First-principles data

Formula	Symmetry	System	Method	Remark	Result
sapphire (alumina)	-	interstitial W (W_i)	DD-RSH-CAM	-	dNN(W–O) at q = +6 1.76 Å; dNN(W–O) at q = +2 2.07 Å; dNN(W–O) at q = +1 2.12 Å; dNN(W–O) at q = 0 2.18 Å; dNN(W–O) at q = -2 2.18 Å
tetragonal zirconia	-	W incorporated on the Zr sublattice (W_Zr)	DD-RSH-CAM	-	dNN(W–O) at q = -4 1.91 Å; displacement of W from the lattice site in charge state -4 0.71 Å
Cu2O	Pn-3m	W on Cu's site	HSE06	-	dNN(W–O) at q = -1 1.73 Å; displacement of W from the lattice site in charge state -1 0.47 Å
tetragonal perovskite lead titanate	-	interstitial W (W_i)	r²SCAN	the guest may have taken a host atom's site; this charge state isn't settled	dNN(W–O) at q = +6 1.77 Å; dNN(W–O) at q = +5 1.77 Å; dNN(W–O) at q = +3 1.77 Å
ferroelectric LiTaO3	R3c	W on Li's site	r²SCAN	-	dNN(W–O) at q = +2 2.09 Å; displacement of W from the lattice site in charge state +2 0.22 Å; dNN(W–O) at q = +1 2.12 Å; displacement of W from the lattice site in charge state +1 0.40 Å; dNN(W–O) at q = -1 2.16 Å; displacement of W from the lattice site in charge state -1 0.47 Å
HfZrO4	P-1	W on Zr's site, an ordered alloy	DD-RSH-CAM	-	dNN(W–O) at q = +2 1.84 Å; displacement of W from the lattice site in charge state +2 0.04 Å; dNN(W–O) at q = +1 1.91 Å; displacement of W from the lattice site in charge state +1 0.04 Å; dNN(W–O) at q = 0 2.02 Å; displacement of W from the lattice site in charge state 0 0.05 Å
zircon-type ZrSiO4	-	interstitial W (W_i)	HSE06	-	dNN(W–O) at q = +6 1.75 Å; dNN(W–O) at q = +5 1.76 Å; dNN(W–O) at q = +3 2.02 Å; dNN(W–O) at q = +2 2.07 Å; dNN(W–O) at q = +1 2.13 Å; dNN(W–O) at q = 0 2.12 Å
o-hafnium oxide	Pca2_1, #29	W incorporated on the Hf sublattice (W_Hf)	DD-RSH-CAM	-	dNN(W–O) at q = -1 2.07 Å; displacement of W from the lattice site in charge state -1 0.29 Å; dNN(W–O) at q = -3 2.02 Å; displacement of W from the lattice site in charge state -3 0.70 Å; dNN(W–O) at q = -4 2.01 Å; displacement of W from the lattice site in charge state -4 0.74 Å